DFT results

Ni3Pt2 (P-1), (01-1) surface by r2SCAN -> work function 5.03 eV